DFT results

## ThCr2Si2-type LaCo2Si2
r2SCAN results
maximum local moment m_max: 0.77 Bohr magnetons
magnetisation μ0M: 0.00 T
magnitude of the spin polarization at the Fermi level: 0.00 %
FM stabilisation energy against the most favourable competing order: -12 meV per magnetic atom

## Zr3AlO (space group Pm-3m)
r2SCAN results
remark: the magnetic order is undecided
maximum local moment m_max: 0.09 Bohr magnetons
magnetisation μ0M: 0.10 T
magnitude of the spin polarization at the Fermi level: 5 %
FM stabilisation energy against the most favourable competing order: 1 meV per magnetic atom

## tetragonal V2CoOs (space group #123)
r2SCAN results
maximum local moment m_max: 1.61 Bohr magnetons
magnetisation μ0M: 0.00 T
magnitude of the spin polarization at the Fermi level: 0.00 %
FM stabilisation energy against the most favourable competing order: -11 meV per magnetic atom

## Ta8Ni7B6 (space group R-3)
r2SCAN results
remark: the magnetic order is undecided
maximum local moment m_max: 0.52 Bohr magnetons
magnetisation μ0M: 0.13 T
magnitude of the spin polarization at the Fermi level: 2 %
FM stabilisation energy against the most favourable competing order: 0.2 meV per magnetic atom

## hexagonal Ti4Mn3Fe5 (space group #187)
r2SCAN results
maximum local moment m_max: 2.64 Bohr magnetons
magnetisation μ0M: 0.76 T
magnitude of the spin polarization at the Fermi level: 0.00 %

## monoclinic Na2FeAlO4 (space group #4)
r2SCAN+U results
maximum local moment m_max: 3.74 Bohr magnetons
magnetisation μ0M: 0.00 T
FM stabilisation energy against the most favourable competing order: -145 meV per magnetic atom

## L12 VCo3
r2SCAN results
maximum local moment m_max: 1.13 Bohr magnetons
magnetisation μ0M: 0.50 T
magnitude of the spin polarization at the Fermi level: 93 %

## Sc6In2N (space group Fm-3m)
r2SCAN results
remark: the magnetic order is undecided
maximum local moment m_max: 0.16 Bohr magnetons
magnetisation μ0M: 0.14 T
magnitude of the spin polarization at the Fermi level: 34 %
FM stabilisation energy against the most favourable competing order: 3 meV per magnetic atom